crystal  case  theory  remark  result
bare Cu(110) substrate  ordered monolayer of the carboxylic acid C9H18O2 (R-COOH → RCOO* + ½ H2, R = octyl), molecules packed at 4.46 per nm², 2 to a cell  rev-vdW-DF2  this kind of calculation missed its lab check; such changes were mostly too negative; a thicker slab binds a little more weakly  change in work function on coating -0.34 eV
unmodified RuO2 (110) surface  ordered monolayer of the alcohol C4H10O (R-OH → RO* + H*, R = butyl, H* on a surface anion), molecules packed at 5.1 per nm², 2 to a cell  r²SCAN+rVV10 on rev-vdW-DF2 geometries  this kind of calculation missed its lab check; r2SCAN+rVV10's magnetism here may be an artefact; such changes were mostly too negative; protons moved, so the layer isn't quite the equation's product; without spin, though the layer may be magnetic  change in work function on coating -1.29 eV
unmodified RuAl (110) surface  ordered monolayer of the phosphonic acid C18H39O3P (R-PO(OH)2 → RPO3H* + ½ H2, R = octadecyl), molecules packed at 3.19 per nm², 2 to a cell  BEEF-vdW on rev-vdW-DF2 geometries  this kind of calculation missed its lab check; r2SCAN+rVV10's magnetism here may be an artefact; such changes were mostly too negative  change in work function on coating -1.46 eV
bare Pt(111)  ordered monolayer of the thiol C11H25NS (R-SH → RS* + ½ H2, R = 11-aminoundecyl), 3.75 molecules per nm², 1 per cell  r²SCAN+rVV10 on rev-vdW-DF2 geometries  this kind of calculation missed its lab check; such changes were mostly too negative  change in work function on coating -1.88 eV
bare GaN(10-10)  ordered monolayer of the thiol C4H10S (R-SH → RS* + H*, R = butyl, H* on a surface anion), 3.04 molecules per nm², 1 per cell  optB88-vdW on rev-vdW-DF2 geometries  this kind of calculation missed its lab check; such changes were mostly too negative  change in work function on coating (the step in the vacuum level, with no band bending) -0.27 eV
bare MgO(100)  ordered monolayer of the alcohol C8H18O (R-OH → RO* + H*, R = octyl, H* on a surface anion), 4.55 molecules per nm², 2 per cell  optB88-vdW on rev-vdW-DF2 geometries  this kind of calculation missed its lab check; such changes were mostly too negative; protons moved, so the layer isn't quite the equation's product  change in work function on coating (the step in the vacuum level, with no band bending) 0.03 eV
bare Rh(111) substrate  ordered monolayer of the alkyne C14H26 (R-C≡CH → RCC* + ½ H2, R = dodecyl), molecules packed at 5.36 per nm², 1 to a cell  optB88-vdW on rev-vdW-DF2 geometries  this kind of calculation missed its lab check; such changes were mostly too negative; noisy by about 0.05 eV  change in work function on coating -1.48 eV
bare Al(111) substrate  ordered monolayer of the carboxylic acid C7HF5O2 (R-COOH → RCOO* + ½ H2, R = pentafluorophenyl), molecules packed at 3.63 per nm², 2 to a cell  r²SCAN+rVV10 on rev-vdW-DF2 geometries  this kind of calculation missed its lab check; such changes were mostly too negative; a thicker slab binds a little more weakly  change in work function on coating -0.10 eV
alpha-phase Al2O3 with a clean exposed (0001) plane  ordered monolayer of the carboxylic acid C7H5F9O2 (R-COOH → RCOO* + H*, R = 1H,1H,2H,2H-perfluorohexyl, H* on a surface anion), molecules packed at 3.41 per nm², 2 to a cell  r²SCAN+rVV10 on rev-vdW-DF2 geometries  this kind of calculation missed its lab check; such changes were mostly too negative  change in work function on coating (the step in the vacuum level, with no band bending) 0.94 eV
WO3(001) (monoclinic, clean surface)  ordered monolayer of the phosphonic acid C11H23O3P (R-PO(OH)2 → RPO3H* + H*, R = undec-10-enyl, H* on a surface anion), molecules packed at 1.84 per nm², 1 to a cell  BEEF-vdW on rev-vdW-DF2 geometries  this kind of calculation missed its lab check; such changes were mostly too negative; protons moved, so the layer isn't quite the equation's product  change in work function on coating (the step in the vacuum level, with no band bending) -1.00 eV
bare Ni(111) substrate  ordered monolayer of the carboxylic acid C13H23F3O2 (R-COOH → RCOO* + ½ H2, R = 12,12,12-trifluorododecyl), molecules packed at 3.85 per nm², 1 to a cell  BEEF-vdW on rev-vdW-DF2 geometries  this kind of calculation missed its lab check; such changes were mostly too negative  change in work function on coating -0.38 eV
bare Ir(111) substrate  ordered monolayer of the phosphonic acid C11H26NO3P (R-PO(OH)2 → RPO3H* + ½ H2, R = 11-aminoundecyl), molecules packed at 3.93 per nm², 1 to a cell  r²SCAN+rVV10 on rev-vdW-DF2 geometries  this kind of calculation missed its lab check; such changes were mostly too negative  change in work function on coating -3.06 eV
bare θ-TaN(0001), ending in Ta  ordered monolayer of the phosphonic acid C6H7O3P (R-PO(OH)2 → RPO3H* + ½ H2, R = phenyl), 3.84 molecules per nm², 2 per cell  rev-vdW-DF2  this kind of calculation missed its lab check; such changes were mostly too negative; not every molecule is bonded to the surface; a ring has leant over, and binds through its carbons; a proton has passed between the heads, so the equation gives their average form  change in work function on coating -0.29 eV
bare Nb(110) substrate  ordered monolayer of the thiol C18H38S (R-SH → RS* + ½ H2, R = octadecyl), molecules packed at 3.72 per nm², 2 to a cell  BEEF-vdW on rev-vdW-DF2 geometries  this kind of calculation missed its lab check; such changes were mostly too negative  change in work function on coating -1.78 eV
bare tetragonal SrTiO3(001), TiO2-ended  ordered monolayer of the carboxylic acid C11H5F17O2 (R-COOH → RCOO* + H*, R = 1H,1H,2H,2H-perfluorodecyl, H* on a surface anion), molecules packed at 1.65 per nm², 1 to a cell  rev-vdW-DF2  this kind of calculation missed its lab check; such changes were mostly too negative  change in work function on coating (the step in the vacuum level, with no band bending) -0.67 eV
unmodified NiAl (110) surface  ordered monolayer of the amine C8H19N (R-NH2 → RNH2*, R = octyl), molecules packed at 4.33 per nm², 1 to a cell  BEEF-vdW on rev-vdW-DF2 geometries  this kind of calculation missed its lab check; such changes were mostly too negative  change in work function on coating -2.91 eV
unmodified AlN (10-10) surface  ordered monolayer of the carboxylic acid C3H6O2 (R-COOH → RCOO* + H*, R = ethyl, H* on a surface anion), molecules packed at 3.24 per nm², 1 to a cell  r²SCAN+rVV10 on rev-vdW-DF2 geometries  this kind of calculation missed its lab check; such changes were mostly too negative  change in work function on coating (the step in the vacuum level, with no band bending) -1.88 eV
bare Re(0001) substrate  ordered monolayer of the amine C6H7N (R-NH2 → RNH2*, R = phenyl), molecules packed at 3.81 per nm², 2 to a cell  rev-vdW-DF2  this kind of calculation missed its lab check; such changes were mostly too negative; not every molecule is bonded to the surface; a ring has leant over, and binds through its carbons  change in work function on coating -2.06 eV
unmodified ZrN (100) surface  ordered monolayer of the thiol C12H26S (R-SH → RS* + ½ H2, R = dodecyl), molecules packed at 3.18 per nm², 1 to a cell  r²SCAN+rVV10 on rev-vdW-DF2 geometries  this kind of calculation missed its lab check; such changes were mostly too negative  change in work function on coating 0.98 eV
clean rutile TiO2(110)  ordered monolayer of C6H6O (R-OH → RO* + H*, R = phenyl, H* on a surface anion), molecules packed at 5.23 per nm², 2 to a cell  rev-vdW-DF2  this kind of calculation missed its lab check; sensitive to the slab's thickness; such changes were mostly too negative; not every molecule is bonded to the surface; protons moved, so the layer isn't quite the equation's product  change in work function on coating (the step in the vacuum level, with no band bending) -1.36 eV
bare wurtzite ZnO(10-10)  ordered monolayer of the thiol C12H23F3S (R-SH → RS* + H*, R = 12,12,12-trifluorododecyl, H* on a surface anion), 2.98 molecules per nm², 1 per cell  r²SCAN+rVV10 on rev-vdW-DF2 geometries  this kind of calculation missed its lab check; such changes were mostly too negative  change in work function on coating (the step in the vacuum level, with no band bending) -0.50 eV
ZrO2(-111) (monoclinic, clean surface)  ordered monolayer of the carboxylic acid C7HF5O2 (R-COOH → RCOO* + H*, R = pentafluorophenyl, H* on a surface anion), molecules packed at 3.38 per nm², 3 to a cell  rev-vdW-DF2  this kind of calculation missed its lab check; such changes were mostly too negative  change in work function on coating (the step in the vacuum level, with no band bending) -0.13 eV
bare Au(111)  ordered monolayer of the sulfonic acid C10H5F17O3S (R-SO3H → RSO3* + ½ H2, R = 1H,1H,2H,2H-perfluorodecyl), 2.29 molecules per nm², 1 per cell  rev-vdW-DF2  this kind of calculation missed its lab check; such changes were mostly too negative; without the herringbone reconstruction  change in work function on coating -0.48 eV
bare CoSi2(111), ending in a Si-Co-Si trilayer  ordered monolayer of the thiol C4H10S (R-SH → RS* + ½ H2, R = butyl), molecules packed at 4.1 per nm², 2 to a cell  r²SCAN+rVV10 on rev-vdW-DF2 geometries  this kind of calculation missed its lab check; such changes were mostly too negative  change in work function on coating -1.95 eV